Computed values

Compound  Space group  System  Theory  Remark  Result
Al  Fm-3m  [100] tensile test at a constant confining pressure of 8 GPa, other stresses relaxed, stress and strain measured from the hydrostatically compressed state  r²SCAN  not checked against measurements; approximate; only a few wavevectors were tested  true stress at the first instability (by a soft phonon) 17.2 GPa; engineering tensile strain at the first instability 17.1 %
MoSi2  I4/mmm  C11b structure, in compression along [100], other stresses relaxed  r²SCAN  not checked against measurements; approximate; only a few wavevectors were tested  true stress at the first instability (by a soft phonon) 45.8 GPa; engineering compressive strain at the first instability 10.8 %
Ir  Fm-3m  pure shear stress on the (001) plane in the [110] direction  r²SCAN  not checked against measurements; approximate; only a few wavevectors were tested  true stress at the first instability (by a soft phonon) 25.1 GPa; engineering shear strain at the first instability 10.2 %